RPBE run on Mg at the coincidence interface of Mo(110) with Ru(0001), one solute atom per 1.05 nm², matched at 15:16 surface cells, rotated by 24.7°, Ru strained by 3% and 0.9% (remark: not checked against measurements; an idealized interface, with no sites tried inside the Ru) finished: segregation energy at the preferred site with respect to the substitutional position in bulk Mo (negative = exothermic) = -0.36 eV
HSE06 on r2SCAN geometries run on low-density amorphous InGaZnO4 (5.53 g/cm³), Zn atom (bonded to 5 O; to 4 O without the defect; 2.90 Å from the defect) at interstitial H (charge +1; as a hydroxyl; nearest metals Zn at 2.3 Å, Ga at 2.4 Å, Zn at 2.8 Å, Zn at 2.9 Å and Zn at 3.1 Å) (remark: such values missed their lab check; a learned potential made the glass) finished: ⁶⁷Zn NMR quadrupolar coupling parameter C_Q = 20.0 MHz
PBEsol run on W (Im-3m), C migration by the interstitial mechanism, path: the lowest for long-range travel finished: migration barrier = 1.59 eV
r2SCAN run on a-In–Ga–Zn–O with cation ratio In:Ga:Zn = 1:3:2, O atom (bonded to 2 Ga and 1 Zn; 2.99 Å from the defect) at interstitial H (charge +1; as a hydroxyl; nearest metals Zn at 2.2 Å, Zn at 2.4 Å, Ga at 2.4 Å, Zn at 2.5 Å and Zn at 2.5 Å) (remark: such values missed their lab check; a learned potential made the glass) finished: ¹⁷O quadrupole coupling constant (C_Q) = 3.87 MHz, quadrupole asymmetry parameter η = 0.46
DD-PBE0 on HSE06 geometries run on monoclinic HfO2 (P21/c), boron in an interstitial position, charge +2, spin 1/2, about C1 symmetry, nucleus: Hf with 7 O at 2.05 to 2.27 Å, 2.91 Å from the atom with the most spin (remark: this charge is never the stable one) finished: Voronoi atomic spin population ρ = 0.097 electrons
RPBE run on Ga DB backed by three N atoms near the interface of Si3N4 with the polar faces of Al0.25Ga0.75N, 0.6 Å into the Al0.25Ga0.75N from interface 1, the metal face, (0001), of Al0.25Ga0.75N against Si3N4, total charge 0, reaction: Ga-H + HF → Ga-F + H2 (remark: one path at one site in one model; the bonds that change differ from those named; not checked against measurements) finished: FS energy vs. lone neutral passivated center and HF(g) = 0.16 eV, reaction energy at infinite separation of reactants and products = -1.07 eV
ωB97M-V//ωB97X-D3(BJ) run on gas-phase dissociation BH3(OMe2)⁺ → BH2(OMe2)⁺ + H (remark: not checked against measurements) finished: D(0 K) = 0.38 eV
rev-vdW-DF2 run on antiparallel bilayer PtSe2 with AbC AcB stacking, vertical pressure P_z = 2 GPa, site labels in bottom-up order, uppercase anions (remark: not checked against measurements) finished: out-of-plane potential difference (top minus bottom, in vacuum) = 107.3 mV, rigid-layer shear (C) mode frequency = 23.0 cm-1, out-of-plane rigid-layer mode frequency = 38.1 cm-1, electrostatic potential offset Δφ of the upper layer relative to the lower (averaged over atomic positions) = 91.5 mV
rev-vdW-DF2 run on Ta in place of one Si atom 1.5 Å below the Si-terminated IrSi(011) surface, axes b < a < c (remark: this method missed its lab check on pure metals; a whole plane shifted sideways, so it may depend on the slab's size) finished: E_sub (Ta replacing Si, solid Ta and Si as references) = 1.00 eV
harmonic transition-state theory on rev-vdW-DF2 run on SiHCl3* → SiHCl2* + Cl* on the Si-terminated tetragonal WSi2(112) surface (remark: this method missed its lab check on barriers) finished: log10(k_f/s⁻¹) at 200 °C = 6.5, log10(k_f/s⁻¹) at 300 °C = 7.4, log10(k_f/s⁻¹) at 400 °C = 8.1, log10 of the site-normalized backward rate constant in s⁻¹ at unit coverages, 300 °C = -4.4, log10 of the reaction probability per gas-surface collision at 300 °C = -5.4
transition-state theory on HSE06-D3(BJ)//r2SCAN+rVV10 run on amorphous Si3N4 with surface densities of 4.3 NH2 and 4.3 NH per nm², reaction N-H* + MoO2Cl2 → N-MoO2Cl* + HCl at a full inhibitor layer of butanoic acid (bound by nPrCOOH + NH2* → C4H7O2* + NH3; 4.3 per nm²), less one molecule per cell,, lateral cell area 1.16 nm², under 10 Pa of gas (remark: not checked against measurements; its edge-sharing tetrahedra may be unusually reactive; one patch of a glass that a learned potential made; the slab has a lower form; with estimated vibrations) finished: log10(net TOF / s⁻¹) at 250 °C, without competing reactions = -4.8, log10(net TOF / s⁻¹) at 400 °C, without competing reactions = -3.9, log10(net TOF / s⁻¹) at 550 °C, without competing reactions = -3.3
HSE06 on r2SCAN geometries run on amorphous In-Ga-Zn oxide (In:Ga:Zn = 1:2:1), Ga atom (bonded to 4 O; 3.33 Å from the defect) at an O vacancy (charge 0; the missing O was bonded to 2 Ga and 1 Zn; nearest metals Zn at 1.6 Å, Ga at 1.6 Å, Ga at 1.6 Å, Ga at 3.1 Å and Ga at 3.3 Å) (remark: such values missed their lab check; a learned potential made the glass) finished: ⁷¹Ga quadrupole coupling C_Q (eQV_zz/h) = -8.3 MHz
HSE06 on r2SCAN+rVV10 geometries run on tetragonal polymorph of ZrO2 (P42/nmc), coherent with the (011) plane of the polar phase at -1% biaxial strain, in its own most stable orientation (remark: not checked against measurements) finished: theoretical E_gap = 5.7 eV
transition-state theory on optB88-vdW//r2SCAN+rVV10 run on bare Mo(110) surface, Mo(C6H6)2 adsorbed on a full inhibitor layer of acetylacetone (enol) (bound by Hacac → C5H7O2* + ½ H2; 3.3 per nm²), less one molecule per cell,, 1.54 nm² supercell (remark: not checked against measurements; a structure isn't fully relaxed; with estimated vibrations) finished: activation energy of non-dissociative desorption at 250 °C (Arrhenius) = 0.81 eV, decadic logarithm of the molecular desorption rate constant in s⁻¹ at 150 °C = 6.7, decadic logarithm of the molecular desorption rate constant in s⁻¹ at 250 °C = 8.6, decadic logarithm of the molecular desorption rate constant in s⁻¹ at 350 °C = 9.9
PBEsol run on Al/V co-substituted anatase TiO2 with 1 Al and 1 V on the Ti sublattice per 8 f.u., most stable of the configurations tested, unstressed, P2 space group, axes in the ideal anatase setting with a ≤ b (remark: not checked against measurements) finished: length of lattice vector a = 3.735 Å, lattice parameter b = 3.735 Å, cell length c = 9.512 Å, unit-cell volume per formula unit (V/Z) = 33.17 Å^3, greatest deviation of any interaxial angle from 90° = 0.2 degrees
HSE06 run on Al3N4Y (Cm), hydrogen on the nitrogen site, ordered alloy, 2a site coordinated by 2 Al and 2 Y at an average distance of 1.99 Å finished: 0–0 transition energy for hole capture starting from charge state +1 = 1.99 eV, E_rel (h⁺ capture at q = +1) = 0.93 eV, mean energy of the phonons coupled to hole capture by a centre of charge +1 = 67 meV, lower bound on the Huang–Rhys factor S for hole capture in charge state +1 = 13.9, classical activation barrier to radiationless hole capture at a centre of charge +1 = 0.30 eV, vertical emission energy for radiative hole capture by the +1 state = 1.05 eV
optB86b-vdW on r2SCAN geometries run on Si2Ta (P6222), copper diffusion by exchange with a vacancy, Ta sublattice, paired with V_Ta, rich limits at the elemental references or the onset of spontaneous vacancy formation, other compounds not considered (remark: the same calculation in r2SCAN missed its lab check; an upper bound; diffusion in real samples may be far faster) finished: Ta-rich activation energy for diffusion via equilibrium vacancies = 8.13 eV, Si-rich activation energy for diffusion via equilibrium vacancies = 6.77 eV
RPBE on PBEsol geometries run on Ir (Fm-3m), interstitial H at the 1/2⟨110⟩ edge dislocation, b = 1/2⟨110⟩, line direction ⟨112⟩, slip plane (111), defect spacing of 9.4 Å along the line (remark: the same calculation in r2SCAN missed its lab check in other metals) finished: defect–dislocation binding energy, positive for attraction = 0.62 eV
harmonic transition-state theory on RPBE//rev-vdW-DF2 run on the reaction Ru(PF3)5* → Ru(PF3)4* + PF3* on Ru(0001) precovered with 2.5 I per nm², 1.59 nm² cell (remark: the layer has a lower arrangement that the search missed; the search may have missed a lower arrangement of the layer; the saddle is mainly another motion than the bond's breaking; may be too fast, as any rise to the separated fragments isn't counted; a reactant or product has no intact minimum; further bonds break past the saddle; the reactant is unbound in this method, so this means little) finished: log10(k_f/s⁻¹) at 200 °C = -6.7, log10(k_f/s⁻¹) at 300 °C = -3.6, log10(k_f/s⁻¹) at 400 °C = -1.3
r2SCAN+rVV10 run on Si(100)-2×1 slab with the dangling bond of every dimer atom saturated by one H, reaction Si-H* + SiH3(NSi2H6) → Si-NSi2H6* + SiH4 (ligand's swap with surface hydrogen), 1.18 nm² supercell (remark: the saddle covers only part of the step) finished: TS bond length of the new Si-N bond = 2.09 Å, TS bond length of the new Si-H bond = 2.00 Å, TS bond length of the scissile Si-H bond = 1.59 Å, TS bond length of the scissile Si-N bond = 1.83 Å
LDA run on polar o-phase of Hf0.5Zr0.5O2 (Pca2₁), Hf16Zr16O64 SQS supercell, one configuration, matched to the polar phase's (111) plane at +1% biaxial strain, own lowest-energy orientation (remark: not checked against measurements) finished: energy difference from the polar Pca2_1 film, E − E_film(Pca2_1) = 0.0 meV per formula unit
r2SCAN+rVV10 run on polar o-Hf0.5Zr0.5O2 with 3.12% of the cations replaced by Ca and 1.56% of the O sites left vacant as compensation, (111) film, equibiaxial strain -2%, one SQS realization, cell contents Zr16Hf15CaO63 (remark: not checked against measurements) finished: mean static dielectric constant at fixed strain = 22.3, ε_zz^S (static, z along the film normal) = 23.8, average high-frequency dielectric constant ε_∞ = 4.84, long-axis (a) static dielectric constant, strain-clamped = 19.1, κ along b (static, fixed strain) = 22.9, static dielectric constant along the polar c axis at fixed strain = 24.8
RPBE + defect scattering theory run on Mo3Al (Pm-3n), interstitial N (remark: not checked against measurements) finished: residual resistivity per atomic percent in the dilute limit = 37.4 μΩ cm per at.%
RPBE//r2SCAN+rVV10 run on bare anatase TiO2 (001) slab, etch step *Ti + *OH + HF(g) → *Ti-F + H2O(g) (HF turning OH into H2O; once the site has reacted with 1 HF), 1.28 nm² surface cell (remark: not checked against measurements; a barrierless path may exist; a better way to the gas may need less; a higher saddle may lie on the way; no saddle was found) finished: E_a from the initial state of the path = 1.14 eV
ωB97M-V//ωB97X-D3(BJ) run on gas-phase dissociation SnCl2(thf)⁻ (in loosely held pieces) → SnCl2⁻ + THF, thf: tetrahydrofuran (remark: not checked against measurements) finished: D(0 K) = 0.35 eV
rev-vdW-DF2 run on the reaction SiH4* → SiH3* + H* on Ru/Si-terminated CsCl-type RuSi(110) (remark: it probably has a faster way to split) finished: silicon-hydrogen distance in the activated complex (bond being broken) = 3.26 Å, absolute value of the transition-state imaginary frequency, frozen slab = 485 cm-1, net charge on the adsorbate at the saddle point (Bader partitioning) = -0.01 e, ΔZPE‡ (forward) = -0.07 eV
scalar-relativistic r2SCAN run on free pair of neutral selenium and ruthenium atoms, interaction energy as a fraction of the bare internuclear repulsion, lowest state identified (remark: not checked against measurements) finished: Coulomb screening factor for atoms 0.3 Å apart = 0.130, Coulomb screening factor for atoms 0.35 Å apart = 0.101, Coulomb screening factor for atoms 0.4 Å apart = 0.0806, Coulomb screening factor for atoms 0.45 Å apart = 0.0657, Coulomb screening factor for atoms 0.5 Å apart = 0.0521, Coulomb screening factor for atoms 0.6 Å apart = 0.0334
r2SCAN+rVV10//rev-vdW-DF2 run on TiCl2* + H* → TiCl* + HCl* on the Si-terminated TiSi(210) surface (b < c < a) (remark: this method puts whole depositions too far uphill) finished: energy of reaction with all species adsorbed separately = 2.29 eV
PBEsol run on perovskite CaTiO3, (110) film at 0% biaxial strain, space group P-1, pseudocubic axes a ≤ b, single domain at 0 K and fixed strain (remark: the same calculation in r2SCAN+rVV10 missed its lab check; a very soft mode makes the permittivity uncertain normal to the film; functionals disagree over twofold along one direction; r2SCAN+rVV10 overestimates undoped CaTiO3's permittivity) finished: smallest principal component of the static permittivity tensor = 439, intermediate principal value of the static permittivity tensor = 670, maximum static dielectric eigenvalue ε_max = 2800
ωB97X-D3(BJ) run on gaseous WEtF5, name: ethylpentafluorotungsten finished: largest angle subtended at W by two F atoms = 168 degrees
optB86b-vdW run on an antiparallel bilayer of SnSe2 midway between AbC AcB and AbC BaC stacking, at +4% biaxial strain, sites lettered from the bottom, anions in capitals (remark: not checked against measurements; sensitive to the choice of valence shells) finished: total energy relative to the AbC AcB stacking = 37.36 meV per unit cell, distance from the top atomic plane of the lower layer to the bottom atomic plane of the upper layer = 2.881 Å
dielectric-dependent range-separated hybrid r2SCAN run on intralayer interstitial Mo in free-standing monolayer MoTe2 (2H phase) (remark: the defect holds the carrier little better than the perfect sheet does; such values missed their lab check) finished: (−1/−2) level relative to the valence band maximum = 2.00 eV, (−1/−2) level's depth below the conduction band minimum = -0.09 eV, (-1/-2) transition level referenced to vacuum = -3.40 eV